Simulation summary

At the r²SCAN+rVV10 with HSE06 band edges level, the Ru(10-10)–single-layer InSe interface (remark: the sheet didn't stay whole; this method failed a lab check: a barrier's change between two contacts, against spectra) shows a Schottky barrier to the conduction band of 1.066 eV and a Schottky barrier to the valence band of 1.346 eV.

According to r²SCAN with hybrid band edges, amorphous Zr0.9Ti0.1O2 on GaN (remark: a learned potential made the glass; this method failed a lab check: barrier for electrons) has a conduction-band offset ΔE$_{c}$ (Zr$_{0.9}$Ti$_{0.1}$O$_{2}$ relative to GaN) of 1.267 eV.

At the r²SCAN+rVV10 with HSE06 band edges level, the MgPd(110)/SiGe(110) contact (remark: this method failed a lab check: a barrier's change between two metals on one substrate) shows a Schottky barrier to the conduction band of 0.76 eV and a Schottky barrier to the valence band of 0.25 eV.

According to r2SCAN, substitutional S on the P site at the Au(001)/InP(001) interface (impurity sheet density 1.43×10¹⁴ cm⁻²) (remark: a lone dopant may differ; an idealized interface; this method failed its lab check on Si and Ge) has an n-type Schottky barrier height of 0.05 eV and a Schottky barrier height to p-type material, φ$_{Bp}$ of 0.98 eV.

According to r²SCAN+rVV10 with HSE06 band edges, the AuSn(0001)/RuP$_{2}$(010) contact (remark: this method failed a lab check: a barrier's change between two metals on one substrate) has a Schottky barrier to the conduction band of 0.01 eV and a Schottky barrier to the valence band of 1.03 eV.

According to r²SCAN+rVV10 with HSE06 band edges, the Nb$_{2}$GaC(0001)/HfS$_{2}$(0001) contact (remark: this method failed a lab check: a barrier's change between two metals on one substrate) has a Schottky barrier to the conduction band of 0.26 eV and a Schottky barrier to the valence band of 1.58 eV.

At the r²SCAN+rVV10 with HSE06 band edges level, the NdSe(100)/SrS(100) contact (remark: this method failed a lab check: a barrier's change between two metals on one substrate; 4f levels left out) shows a Schottky barrier to the conduction band of 0.26 eV and a Schottky barrier to the valence band of 3.15 eV.

At the r²SCAN with HSE06 band edges level, InP(110) contacted by V$_{5}$Si$_{3}$ (remark: this method failed its lab check) shows a Schottky barrier to the conduction band of 0.29 eV and a Schottky barrier to the valence band of 1.05 eV.

According to r²SCAN+rVV10 with HSE06 band edges, the Pt$_{2}$Si$_{3}$(0001)/HfSe$_{2}$(0001) contact (remark: this method failed a lab check: a barrier's change between two metals on one substrate) has a Schottky barrier to the conduction band of 0.14 eV and a Schottky barrier to the valence band of 0.86 eV.

At the r²SCAN+rVV10 with HSE06 band edges level, the MoSi$_{2}$(101)/CrN(100) contact (remark: this method failed a lab check: a barrier's change between two metals on one substrate) shows a Schottky barrier to the conduction band of 0.75 eV and a Schottky barrier to the valence band of 0.87 eV.

At the r²SCAN+rVV10 with HSE06 band edges level, Ni(001) on LiYF4(112) (scheelite structure) shows a Schottky barrier to the conduction band of 4.04 eV.

According to r²SCAN with HSE06 band edges, Ge(100) contacted by MoNi$_{4}$ (remark: this method failed its lab check) has a Schottky barrier to the conduction band of 0.61 eV and a Schottky barrier to the valence band of 0.04 eV.

According to r²SCAN with HSE06 band edges, Pt2Si on diamond(111) (remark: this method failed its lab check) has a Schottky barrier to the conduction band of 4.43 eV and a Schottky barrier to the valence band of 0.87 eV.

According to r²SCAN+rVV10 with HSE06 band edges, the Ti$_{2}$GaN(0001)/BaSrTi$_{2}$O$_{6}$(100) [perovskite (110)] contact (remark: this method failed a lab check: a barrier's change between two metals on one substrate) has a Schottky barrier to the conduction band of 0.03 eV and a Schottky barrier to the valence band of 3.27 eV.

At the r²SCAN with HSE06 band edges level, α-Ga$_{2}$O$_{3}$(11-20) contacted by TaRu (remark: this method failed its lab check) shows a Schottky barrier to the conduction band of 0.72 eV and a Schottky barrier to the valence band of 3.90 eV.

At the r²SCAN with hybrid band edges level, 4H-SiC covered by a-Zr$_{0.6}$La$_{0.4}$O$_{1.8}$ (remark: a learned potential made the glass; this method failed a lab check: barrier for electrons) shows a conduction-band offset ΔE$_{c}$ (Zr$_{0.6}$La$_{0.4}$O$_{1.8}$ relative to 4H-SiC) of 0.223 eV.

According to r²SCAN with HSE06 band edges, CdS(10-10) contacted by TiAl (remark: this method failed a lab check: a barrier's change between two contacts on one III–V crystal; this method failed a lab check: a barrier's change between two nitrides or other such compounds on Si or Ge) has a Schottky barrier to the conduction band of 0.05 eV and a Schottky barrier to the valence band of 2.11 eV.

According to r²SCAN with HSE06 band edges, Be on ZnO(0001) (remark: this method failed its lab check) has a Schottky barrier to the conduction band of -0.47 eV and a Schottky barrier to the valence band of 2.97 eV.

According to r²SCAN with HSE06 band edges, ScPd3 on AlN(0001) (remark: this method failed its lab check) has a Schottky barrier to the conduction band of 2.87 eV and a Schottky barrier to the valence band of 2.74 eV.

At the r²SCAN with HSE06 band edges level, AlN(0001) contacted by HfW$_{2}$ (remark: this method failed its lab check) shows a Schottky barrier to the conduction band of 3.08 eV and a Schottky barrier to the valence band of 2.53 eV.

According to r²SCAN+rVV10 with HSE06 band edges, the Mg(10-10)–single-layer MoSSe (Se side down) interface (remark: this method failed a lab check: a barrier's change between two contacts, against spectra) has a Schottky barrier to the conduction band of 0.567 eV and a Schottky barrier to the valence band of 1.381 eV.

According to r²SCAN+rVV10 with HSE06 band edges, the Ru(10-11)–single-layer SnS$_{2}$ interface (remark: the sheet didn't stay whole; this method failed a lab check: a barrier's change between two contacts, against spectra) has a Schottky barrier to the conduction band of 0.897 eV and a Schottky barrier to the valence band of 1.566 eV.

According to r²SCAN with HSE06 band edges, Si(110) contacted by Hf$_{5}$Ga$_{3}$ (remark: this method failed its lab check) has a Schottky barrier to the conduction band of 0.61 eV and a Schottky barrier to the valence band of 0.51 eV.

At the r²SCAN with hybrid band edges level, GaN covered by a-Ga$_{0.8}$Si$_{0.2}$O$_{1.37}$N$_{0.15}$ (remark: a learned potential made the glass; this method failed a lab check: barrier for electrons) shows a conduction-band offset ΔE$_{c}$ (Ga$_{0.8}$Si$_{0.2}$O$_{1.37}$N$_{0.15}$ relative to GaN) of 1.248 eV.

According to r²SCAN with hybrid band edges, SiGe covered by a-Si$_{0.9}$Hf$_{0.1}$O$_{2}$ (remark: a learned potential made the glass; this method failed its lab check) has a conduction-band offset ΔE$_{c}$ (Si$_{0.9}$Hf$_{0.1}$O$_{2}$ relative to SiGe) of 3.207 eV and a valence-band offset ΔE$_{v}$ (barrier for holes) of 5.045 eV.

According to HSE06, Zr impurity at the Ti site of the TiSi(101)/Si(001) heterointerface (impurity sheet density 1.69×10¹⁴ cm⁻²) (remark: an idealized interface; the same calculation in r2SCAN failed its lab check) has an n-type Schottky barrier height of 0.59 eV and a Schottky barrier height to p-type material, φ$_{Bp}$ of 0.57 eV.

At the r²SCAN+rVV10 with HSE06 band edges level, In(101) on GaPO4(01−12) (berlinite structure) shows a Schottky barrier to the conduction band of 1.86 eV.

According to r²SCAN with HSE06 band edges, diamond(100) contacted by ScB$_{12}$ (remark: this method failed its lab check) has a Schottky barrier to the conduction band of 4.66 eV and a Schottky barrier to the valence band of 0.63 eV.

At the r²SCAN with HSE06 band edges level, Si(110) contacted by ZrSi, with P segregated at the interface (remark: this method failed its lab check) shows a Schottky barrier to the conduction band of 0.32 eV and a Schottky barrier to the valence band of 0.80 eV.

According to r²SCAN with HSE06 band edges, ZnO(0001) contacted by YZn (remark: this method failed its lab check) has a Schottky barrier to the conduction band of -0.20 eV and a Schottky barrier to the valence band of 2.70 eV.

At the r²SCAN+rVV10 with HSE06 band edges level, Rh(001) bonded to LiCl(001) shows a Schottky barrier to the conduction band of 3.79 eV.

At the r²SCAN with hybrid band edges level, Ge covered by a-Si$_{0.6}$Al$_{0.4}$O$_{1.8}$ (remark: a learned potential made the glass; this method failed its lab check) shows a conduction-band offset ΔE$_{c}$ (Si$_{0.6}$Al$_{0.4}$O$_{1.8}$ relative to Ge) of 4.495 eV and a valence-band offset ΔE$_{v}$ (barrier for holes) of 3.595 eV.